We ran r²SCAN+rVV10 on an orthorhombic (Pca2_1) Hf0.5Zr0.5O2(001) ferroelectric capacitor with W(110) electrodes at zero bias (8 cation planes thick, ordered alloy, bcc W strained to fit the film, abrupt single-domain model, polarization counted from cubic fluorite, with 1 O added for each outermost cation at its top interface, polarized toward the top interface) (remark: not checked against measurements) and found that its shift of the top interface's electron barrier from the stoichiometric interface's is -0.62 eV.
When one adsorbed Mg atom at a B-type step (triangular, {111}-like step face) on Mg(0001) is calculated with GGA-PBEsol (remark: the same calculation in r2SCAN+rVV10 missed its lab check on metal adatoms), the adsorption energy at the step's foot, from the free atom (negative if bound) is -1.467 eV.
When an O atom (bonded to 1 In and 2 Ga; 2.61 Å from the defect) at interstitial H (charge -1; as H on metal; nearest metals Ga at 1.6 Å, Ga at 2.2 Å, Ga at 2.6 Å, In at 2.8 Å and Ga at 3.1 Å) in amorphous In-Ga oxide (In:Ga = 1:2) is calculated with r²SCAN (remark: not checked against measurements; a learned potential made the glass; usually not the lowest form at this charge; without the cell's charged background, about 0.2 eV higher per unit of positive charge; with the core hole its sign may differ), the initial-state O 1s binding-energy shift (relative to its element's mean in the defect-free film) is -0.70 eV and the initial-state O 1s binding-energy shift (relative to the same atom without the defect) is -0.08 eV.
When the Mo_i defect in hexagonal tantalum nitride (TaN) [P-62m, No. 189] is calculated with PBEsol on r²SCAN geometries (remark: not checked against measurements; may not be converged with the cell's size), the solution energy (against bulk Mo) is 9.39 eV.
We ran HSE06 on r²SCAN geometries on an O atom (bonded to 4 Zn; 3.91 Å from the defect) at interstitial H (charge -1; as a hydroxyl; nearest metals Ga at 2.5 Å, Zn at 2.6 Å, Zn at 2.6 Å, Zn at 2.9 Å and Ga at 2.9 Å) in In-Ga-Zn oxide (amorphous, 1:1:4 metal atomic ratio) (remark: such values missed their lab check; a learned potential made the glass; it may ionize in a larger cell; metals trap two of the electrons, and in HSE06 such forms are almost never as stable as charge +1) and found that its quadrupole coupling C_Q of ¹⁷O is -2.70 MHz.
We ran optB88-vdW//rev-vdW-DF2 on SiH3SiHSiH3 adsorbed on Si-terminated tetragonal MoSi2(112) precovered with 6.5 Br per nm² (1.24 nm² cell) (remark: the same calculation in rev-vdW-DF2 missed its lab check on clean surfaces; the surface itself rearranges; the layer rearranges into a higher form than its reference, and a lower one may exist; the layer has a lower arrangement that the search missed) and found that its formation energy (against SiH4(g) and H2(g)) is -0.19 eV and its change in adsorption energy from the clean surface (positive if weaker) is 0.92 eV.
When one impact of a neutral 50 eV Ar atom on F-terminated Si(100)-(2×1) (one F per dimer atom) (incident at 75° from the normal, on a line that passes 1.24 Å from F 1.5 Å above the top and 0.74 Å from F 1.5 Å above the top, slab at 0 K, at the moment of the greatest force on the projectile) is calculated with r²SCAN (remark: not checked against measurements; one trajectory, not a mean), the potential energy (relative to the slab at rest and the projectile far away) is 5.99 eV.
We ran r²SCAN on Hf_i in amorphous Pd80Si20 (seeded in the largest open-volume sites and relaxed, site-averaged) (remark: a learned potential made the glass) and found that its Bader charge of Hf (at rest) is 1.87 e, its Bader volume of Hf (at rest) is 12.3 Å³, its magnetic moment of Hf (at rest) is 0 μB and its distance from Hf to its nearest atom (at rest) is 2.60 Å.
We ran detailed balance with unit sticking on optB88-vdW//rev-vdW-DF2 on Al(C2H5)2Cl on the Al/Ni-terminated (110) surface of NiAl (remark: the same calculation in rev-vdW-DF2 missed its lab check on binding energies) and found that its log10 of the desorption rate constant in s⁻¹ (200 °C) is 2.8.
We ran r²SCAN+rVV10 on SiMe3(NMe2) adsorbed on bare β-Si3N4(10-10) (not dissociated, surface concentration 0.76E14 cm-2) (remark: a bond of the surface opens) and found that its net Bader charge on the adsorbate is 0.03 e and its vacuum level shift on adsorption is -1.54 eV.
We ran CCSD(T)//ωB97X-D3(BJ) on dissociative ionization of gas-phase SnCl3(NSi2H6) by electron impact to give SnCl2(NSi2H6)⁺ + Cl + 2e⁻ (remark: not checked against measurements) and found that its thermochemical threshold energy at 0 K is 11.52 eV.
When Co on the Si site at the Σ9 (221)[1-10] symmetric tilt GB in CaF₂-type CoSi2 (0.79 solute atoms/nm²) is calculated with LDA + Landauer transport (remark: the same calculation in r2SCAN missed its lab check on pure metals' clean boundaries; a lower, rearranged form isn't counted; what a magnetic solute adds depends strongly on the functional; the functionals differ on the solute's moment; may not be converged; its magnetic state is unsure), the specific resistance added to the clean boundary's is 0.87 fΩ m², the specific resistance is 2.74 fΩ m², the mean electron reflection probability is 69.3 % and the Landauer conductance per area is 0.2526 ×10¹⁵ S/m².
When trivalent Si (one dangling bond, neighbors Ge, O and Si) near the interface between SiO2 and (001)-oriented Si0.5Ge0.5 epitaxially strained to Si (0.7 Å into the Si0.5Ge0.5 from interface 2, total charge 0, reaction: Si-H + H2O → Si-OH + H2) is calculated with r²SCAN (remark: one path at one site in one model; an end point may not be fully relaxed; only H's modes are counted; not checked against measurements), the zero-point correction to the forward barrier (with hydrogen) is -0.145 eV, the zero-point correction to the forward barrier (with deuterium) is -0.103 eV, the zero-point correction to the reverse barrier (with hydrogen) is -0.016 eV, the zero-point correction to the reverse barrier (with deuterium) is -0.011 eV, the zero-point correction to the reaction energy (with hydrogen) is -0.129 eV and the zero-point correction to the reaction energy (with deuterium) is -0.092 eV.
We ran r²SCAN+rVV10 on rescaled rev-vdW-DF2 geometries on Cl diffusion into the Al/Sc-terminated Al3Sc(111) surface (1.1 Cl nm⁻², incorporation from the most stable surface site into the most stable subsurface site (2.15–4.3 Å deep)) (remark: not checked against measurements; the saddle leads to a state with a displaced host atom) and found that its overall barrier (without zero-point energy) is 5.62 eV.
We ran rev-vdW-DF2 on r²SCAN+rVV10 geometries on the reaction La-O + CH3OH → La-OCH3 + H-O of one molecule with one La-O bond in LaAlO3 in non-crystalline form (for one 2.37 Å La–O bond giving a low product, where the attacked La has 6 O nearest neighbours and the leaving O has 4 La at 96°, 115° and 138° to the bond) (remark: the same calculation in r2SCAN+rVV10 missed its lab check on reaction energies; a learned potential made the glass; other bonds change too; the search is unsure in glasses with a metal; the molecule splits at another bond first; the attacked bond doesn't fully break) and found that its reaction energy (from the free gas and the empty glass, negative if favourable) is -1.01 eV.
When the (N_O + Si_Hf) complex in HZO (HfZrO4) [Pc, No. 7] (polar orthorhombic phase, Hf and Zr in alternate (001) planes, charge +2, at a 4-fold site of O, C1 symmetry, atom: the defect's Si, with 3 O and 1 N as neighbours) is calculated with r²SCAN, the single-atom (Einstein) wavenumber (stiffest axis, with all other atoms held) is 665 cm-1, the single-atom (Einstein) wavenumber (middle axis, with all other atoms held) is 584 cm-1 and the single-atom (Einstein) wavenumber (softest axis, with all other atoms held) is 524 cm-1.
When the Fe_i defect in hexagonal hafnium (Hf) [P6_3/mmc, No. 194] is calculated with r²SCAN, the magnetic moment of Fe is 0 μB, the relaxation volume is 14.7 Å³ and the shortest Fe-Hf distance is 2.38 Å.
We ran rev-vdW-DF2 on subsurface interstitial Cl under the Al-terminated γ-TiAl(110) surface (indices of the four-atom cell, 1.5 Cl atoms/nm², most stable site up to 2.15 Å deep) (remark: metastable, as a structure with a displaced host atom lies lower) and found that its vibrational frequency of Cl in the fixed host (lowest of three modes) is 321 cm⁻¹, its vibrational frequency of Cl in the fixed host (middle of three modes) is 332 cm⁻¹ and its vibrational frequency of Cl in the fixed host (highest of three modes) is 343 cm⁻¹.
We ran r²SCAN+rVV10 on the reaction P-O + HCl → P-Cl + H-O of one molecule with one P-O bond in BPSG (Si28B6P4O75 model, Si:B:P = 14:3:2) (one reaction site chosen for a low transition state: 1.56 Å bond, attacked P 4-fold coordinated by O, leaving O linked to 1 P and 1 Si at 134° from the bond) (remark: the glass is a bond-switching model) and found that its zero-point correction to the energy of the molecule beside the bond before it reacts (relative to the free gas and the empty glass) is 0.07 eV and its zero-point correction to the reaction energy (from the free gas and the empty glass) is 0.14 eV.
We ran LAK on r²SCAN geometries on an O atom (bonded to 3 Ga; 3.00 Å from the defect) at an O vacancy (charge +2; the missing O was bonded to 3 Ga; nearest metals Ga at 1.7 Å, Ga at 2.1 Å, Ga at 2.2 Å, Ga at 2.5 Å and Ga at 3.3 Å) in amorphous In-Ga oxide (In:Ga = 1:5) (remark: such values missed their lab check; a learned potential made the glass) and found that its quadrupole coupling C_Q of ¹⁷O is 5.45 MHz.
When the recoil ejection of GeF2 from the surface of initially bare Ge(100), with buckled dimers (p(2×2)), then modified (added HF: 6.3 per nm²) (kick along the outward normal to the group GeF2 as a whole, which has 2 Ge-Ge bonds to the surface and whose Ge lies 3.38 Å below the highest atom, 1.28 nm² cell at 0 K) is calculated with r²SCAN molecular dynamics (remark: not checked against measurements), the outward kinetic energy left to the GeF2 once it has escaped (estimated after a recoil of 3.928 eV) is 0.07 eV and the outward kinetic energy left to the GeF2 once it has escaped (estimated after a recoil of 4.144 eV) is 0.43 eV.
We ran HSE06 on r²SCAN geometries on a Ga atom (bonded to 4 O; 3.05 Å from the defect) at an O vacancy holding one H (charge -1; as H on metal; the missing O was bonded to 3 Ga; nearest metals Ga at 1.9 Å, Ga at 2.0 Å, Ga at 2.2 Å, Ga at 3.0 Å and Ga at 3.2 Å) in am-Ga2O3 (remark: such values missed their lab check; a learned potential made the glass; metals trap two of the electrons) and found that its quadrupole coupling C_Q of ⁷¹Ga is -20.6 MHz.
When the Ag_Si defect in zinc-blende GeSi (chemically ordered alloy, defect charge -2, total spin 1/2, approximate point group C1) is calculated with DD-PBE0 on HSE06 geometries, the net spin on all the Ag atoms is 0.15 electrons, the net spin on all the Ge atoms is 0.56 electrons and the net spin on all the Si atoms is 0.29 electrons.
When Zn* on Ru(0001) with 15.7 pre-adsorbed Zn* per nm² (cell cross-section 1.02 nm^2) is calculated with rev-vdW-DF2, the net Bader charge on the adsorbate is 0.06 e, the work function change on adsorption is -0.31 eV and the highest harmonic wavenumber of the adsorbate is 107 cm-1.
We ran B3LYP-D4/C-PCM on the second transition state in the aqueous cleavage of the Si-N bond of SiF3-NHSi(CH3)3 (a cluster model of SiCN) by HF (3 further explicit waters, etchant at 1 mol/L, associative path; at this point: H transfer) and found that its Si-N distance (bond to the leaving group) is 1.769 Å and its magnitude of the imaginary frequency is 645 cm-1.
When the aqueous conversion of [Co(C2H3O2)(OH)(H2O)4]⁺ (octahedral, singlet, ligand bound by 1 carboxyl O) to [Co(C2H3O2)(OH)(H2O)3]⁺ (octahedral, quintet, ligand bound by 2 carboxyl O) (balanced by liquid water; ligand, in any protonation state: acetate) is calculated with LC-ωPBE-D3(BJ)/SMD//B3LYP-D4 with no outer waters (remark: not checked against measurements), the standard Gibbs energy change at 25 °C is 6.0 kJ/mol.
When In on Hf's site in amorphous Hf41Si11N48 (mean over sites) is calculated with RPBE on r²SCAN geometries (remark: not checked against measurements; a learned potential made the glass; other atoms move most in some hops; some hops end in hardly any well; sites were chosen for an easy hop of the host's atom), the barrier to hop into a neighbouring Hf vacancy is 0.41 eV.
We ran r²SCAN+rVV10 on the etch step HBr(g) → Br (on 2 Zn) + H (on 1 O), with the surface's O-Zn formed, and F-Zn and O-Zn parted (HBr splitting its H-Br bond, starting over Zn and O) on fluorinated wurtzite ZnO(10-10) with 11.9 F per nm² (supercell cross-section 1.34 nm²) (remark: the surface is metastable, as it has a lower form) and found that its zero-point correction to the adsorption energy before reaction is 0.04 eV and its zero-point correction to the reaction energy (from the separated reactants to the product) is 0.15 eV.
We ran PBEsol ΔSCF on HSE06 geometries on an O atom (bonded to 1 H at 1.01 Å, 1 Zn at 1.99 Å and 2 Hf at 2.13 to 2.66 Å; bonded to the added H; 0.4 Å into the amorphous HfO2 from the interface) at a Zn vacancy with added H (charge -1; 1.4 Å into the amorphous InGaZn4O7 from the interface) in a stack of amorphous HfO2 on an amorphous InGaZn4O7 substrate (remark: atoms' shifts narrowly missed their lab check; one small model of the interface; includes a wider rearrangement of the stack; the passivant doesn't stay bonded at the defect) and found that its core-level O 1s binding-energy shift (relative to the same atom without the defect) is 1.22 eV, its initial-state part of the O 1s shift (relative to the same atom without the defect) is 0.58 eV and its final-state (screening) part of the O 1s shift (relative to the same atom without the defect) is 0.64 eV.
We ran LDA on r²SCAN+rVV10 geometries on an orthorhombic (Pca2_1) HfO2(111) ferroelectric capacitor with Ru(0001) electrodes at zero bias (6 cation planes thick, hcp Ru strained to fit the film, abrupt single-domain model, polarization counted from cubic fluorite, with 1/2 N added for each outermost cation at its top interface, polarized away from the top interface) (remark: not checked against measurements) and found that its shift of the top interface's electron barrier from the stoichiometric interface's is 0.32 eV.
When the band of the Al-O stretch of OH bonded to Al and Hf (mixed with the Hf-O stretch of OH bonded to Al and Hf; Hf-O stretch of OH bonded to Hf and Si; one mode per cell) at the reacting site after the step Hf-O-H* + AlMe3 → Hf-O-AlMe2* + CH4 (earlier: HfCl4 binds at O-H and loses Cl as HCl, then H2O replaces the grafted group's Cl with OH, releasing HCl (three times)) on α-cristobalite SiO2(101) with a single-silanol density of 4.9 nm⁻² (supercell cross-section 1.6 nm²) is calculated with GGA-PBEsol (remark: not checked against measurements; the product may have lower forms; less sure, as it couples to atoms that were held), the infrared intensity (per cell, field normal to the surface) is 0.2 km/mol.
When the ligand transfer F* + SiHCl(CH3)2 → H* + SiFCl(CH3)2, which hands H to a top Ga atom (originally bonded to 5 F) on GaF3(01-12) at its fivefold site (2.01 nm^2 surface supercell) is calculated with HSE06-D3(BJ)//r²SCAN+rVV10 (remark: r2SCAN+rVV10 missed its lab check on barriers; a lower path may exist; a more strongly bound state lies off this path), the overall barrier (largest rise from any state to a later one, desorption included) is 1.02 eV.